| formula | symmetry | case | method | remark | E_form [eV] |
|---|---|---|---|---|---|
| Nb11W5 intermetallic | Pm-3m | neutral C in an interstitial position, 32-atom cell, W-rich | r2SCAN-L | doubtful: it includes the strain energy of another functional's geometry | -0.4 |
| indium gallium nitride InGa4N5 | Imm2 | neutral N monovacancy (next to 2 Ga and 2 In), 30-atom cell, from the pure elements | r2SCAN+D4 | doubtful: it includes the strain energy of another functional's geometry | 2.8 |